Simulation summary

ordered InAs₀.₈₇₅P₀.₁₂₅ [F4̄3m, cubic], Gd substituting for In (Gd_In), Wyckoff 16e, fractional coordinates (0.62, 0.62, 0.62), defect formation energy minimized over allowed chemical potentials by r²SCAN+rVV10 with HSE06 band edges => defect formation energy at the valence band maximum (q = 0) 1.77 eV
TaNbVMo [F4̄3m, cubic] by r²SCAN+SOC => Ta orbital moment for magnetization along [1 1̄ 1] -0.019 Bohr magnetons, V orbital moment for magnetization along [1 1̄ 1] -0.089 Bohr magnetons, Ta orbital moment for magnetization along [110] -0.011 Bohr magnetons, V orbital moment for magnetization along [110] -0.094 Bohr magnetons
RbCuUS₃ [Cmcm, orthorhombic] by r²SCAN => Rb 4p orbital occupancy per atom 6.0, occupied Rb 4p band centre relative to EF -11.76 eV, Cu 3d orbital occupancy per atom 9.7, occupied Cu 3d band centre relative to EF -2.81 eV, U 6d orbital occupancy per atom 2.5, U 5f orbital occupancy per atom 2.9
Sc3TaFe8 [P3m1] by r²SCAN+SOC => μ_orb of Ta (spins ∥ c) -0.017 Bohr magnetons, m_orb(Ta) for M ∥ a -0.032 Bohr magnetons
Mn₃InSb₅ [P6/mmm, hexagonal] by r²SCAN+SOC => μ_orb of Mn (spins ∥ c) 0.019 Bohr magnetons, m_orb(Mn) for M ∥ a 0.050 Bohr magnetons
CdC₆O₄Cl₂·3H₂O [C2/c, monoclinic] by HSE06+SOC => thermopower S (undoped, best-conducting direction, 900 K) 873 uV/K, zero-doping Seebeck coefficient at 900 K in the second most conductive principal direction -958 uV/K, thermopower S at 900 K (undoped, direction of third-highest electrical conductivity) 1122 uV/K
AcCrOsO₆ [P312, trigonal] by r²SCAN+U => EFG Vzz (Os) -19.9 ×10²¹ V/m², EFG asymmetry parameter η at the Os site 0.20, unsigned quadrupole coupling constant (QCC) of Os 413 MHz, highest-frequency Os NQR line 208 MHz
SrCaMnF₆ [P312, trigonal] by r²SCAN+SOC => μ_orb of Mn (spins ∥ c) 0.002 Bohr magnetons, Mn orbital moment for magnetization along [1 1̄ 0] 0.002 Bohr magnetons